DFT results

Q: What does DFT (r2SCAN) give for LaFe2 [Fd-3m] (spins ferromagnetic)?
A: The net moment is 1.3 μB per atom.